Simulation summary

With r²SCAN, we obtain for W_Ta in TaNi6Ga (P4/mmm) (1/4 substitution) (remark: doubtful: the average over energy may be far from the value at the Fermi level itself, and can even change the other way) a density of states within about 0.4 eV of the Fermi level of 0.425 states/eV per atom.

Calculations on Cd substituting for Si in SrSiO3 (Pm-3m) (1 in 8) with PBEsol+D3(BJ) yield a net spin moment of the cell of 1.999 μB and a largest spin moment on one atom of 0.385 μB.

With r²SCAN, we obtain for SrCa5Mg4 (P4/mmm) a lattice constant a of 3.987 Å, a lattice constant c of 22.00 Å, a density of 1.830 g/cm³, a mean distance to the nearest neighbour of 3.498 Å and a shortest distance between two atoms of 3.439 Å.

With r2SCAN+SOC, we obtain for In_Ge (4-fold site) in Sr2Pt4AlGe3 (P-4m2) (1/12 substitution) a density of states within about 0.4 eV of the Fermi level of 0.512 states/eV per atom.